{"formula": "MnRu4Ge3", "sg": "I4/mmm", "xc": "MACE-MPA-0 (machine-learned potential)", "shear modulus (VRH average) [GPa]": 109.5, "modulus of elasticity (Hill average) [GPa]": 286.7, "Poisson's ratio from the Hill-averaged bulk and shear moduli": 0.310, "longitudinal wave speed cL in a polycrystal [km s⁻¹]": 6.234, "aggregate shear-wave velocity VS [km s⁻¹]": 3.274, "θD^el [K]": 454.9}
{"formula": "Ca2SeF2", "sg": "P-3m1", "xc": "r2SCAN", "shear modulus (VRH average) [GPa]": 38.39, "modulus of elasticity (Hill average) [GPa]": 96.27, "elastic stiffness coefficient c11 [GPa]": 102.3, "elastic stiffness coefficient c12 [GPa]": 35.97, "elastic stiffness coefficient c13 [GPa]": 46.51}
{"formula": "Mn3Au5", "sg": "P4/mmm", "xc": "PET-OMat-S (machine-learned potential)", "shear modulus (VRH average) [GPa]": 22.86, "modulus of elasticity (Hill average) [GPa]": 64.36, "elastic stiffness coefficient c11 [GPa]": 119.8, "elastic stiffness coefficient c12 [GPa]": 119.2, "elastic stiffness coefficient c13 [GPa]": 101.2, "elastic stiffness coefficient c33 [GPa]": 163.2}
{"formula": "Ga4Al2PSb5", "sg": "P3m1", "xc": "SevenNet-0 (machine-learned potential)", "shear modulus (VRH average) [GPa]": 18.18, "modulus of elasticity (Hill average) [GPa]": 48.36, "elastic stiffness coefficient c11 [GPa]": 71.65, "elastic stiffness coefficient c12 [GPa]": 36.12, "elastic stiffness coefficient c13 [GPa]": 32.77, "elastic stiffness coefficient c33 [GPa]": 80.73}
{"formula": "Fe5Pd", "sg": "P-3m1", "xc": "EAM (force field)", "shear modulus (VRH average) [GPa]": 40.51, "modulus of elasticity (Hill average) [GPa]": 109.3, "elastic stiffness coefficient c11 [GPa]": 204.1, "elastic stiffness coefficient c12 [GPa]": 90.78, "elastic stiffness coefficient c13 [GPa]": 67.67, "elastic stiffness coefficient c33 [GPa]": 224.3}
{"formula": "Cd4BeS5", "sg": "I-4m2", "xc": "PET-MAD-S 1.6+D3(BJ) (machine-learned potential)", "shear modulus (VRH average) [GPa]": 20.60, "modulus of elasticity (Hill average) [GPa]": 56.10, "elastic stiffness coefficient c11 [GPa]": 97.82, "elastic stiffness coefficient c12 [GPa]": 37.91, "elastic stiffness coefficient c13 [GPa]": 60.80, "elastic stiffness coefficient c33 [GPa]": 99.52}
{"formula": "Ti2WAl", "sg": "P4/mmm", "xc": "PET-MAD-S 1.6 (machine-learned potential)", "shear modulus (VRH average) [GPa]": 59.50, "modulus of elasticity (Hill average) [GPa]": 156.3, "elastic stiffness coefficient c11 [GPa]": 200.8, "elastic stiffness coefficient c12 [GPa]": 118.3, "elastic stiffness coefficient c13 [GPa]": 106.4, "elastic stiffness coefficient c33 [GPa]": 197.7}
{"formula": "Cu2ScInO4", "sg": "R-3m", "xc": "SevenNet-l3i5 (machine-learned potential)", "shear modulus (VRH average) [GPa]": 37.30, "modulus of elasticity (Hill average) [GPa]": 101.8, "elastic stiffness coefficient c11 [GPa]": 163.0, "elastic stiffness coefficient c12 [GPa]": 70.60, "elastic stiffness coefficient c13 [GPa]": 98.37, "elastic stiffness coefficient c33 [GPa]": 348.9}
{"formula": "Ta3W2Nb3", "sg": "Imm2", "xc": "PET-OMat-S (machine-learned potential)", "shear modulus (VRH average) [GPa]": 35.21, "modulus of elasticity (Hill average) [GPa]": 99.79, "Poisson's ratio from the Hill-averaged bulk and shear moduli": 0.417, "longitudinal wave speed cL in a polycrystal [km s⁻¹]": 4.209, "aggregate shear-wave velocity VS [km s⁻¹]": 1.587, "θD^el [K]": 205.9}
{"formula": "KAuCdTe2", "sg": "P2/c", "xc": "PET-MAD-S 1.6 (machine-learned potential)", "shear modulus (VRH average) [GPa]": 5.68, "modulus of elasticity (Hill average) [GPa]": 15.32, "Poisson's ratio from the Hill-averaged bulk and shear moduli": 0.349, "longitudinal wave speed cL in a polycrystal [km s⁻¹]": 2.058, "aggregate shear-wave velocity VS [km s⁻¹]": 0.991, "θD^el [K]": 101.7}
{"formula": "Mg2HgZnS4", "sg": "R3m", "xc": "PET-OMat-S (machine-learned potential)", "shear modulus (VRH average) [GPa]": 20.49, "modulus of elasticity (Hill average) [GPa]": 54.78, "elastic stiffness coefficient c11 [GPa]": 87.17, "elastic stiffness coefficient c12 [GPa]": 40.06, "elastic stiffness coefficient c13 [GPa]": 37.31, "elastic stiffness coefficient c33 [GPa]": 100.3}
{"formula": "CuSc4MnSe8", "sg": "R3m", "xc": "PET-OMat-S (machine-learned potential)", "shear modulus (VRH average) [GPa]": 15.01, "modulus of elasticity (Hill average) [GPa]": 41.52, "elastic stiffness coefficient c11 [GPa]": 88.96, "elastic stiffness coefficient c12 [GPa]": 51.70, "elastic stiffness coefficient c13 [GPa]": 41.92, "elastic stiffness coefficient c33 [GPa]": 86.07}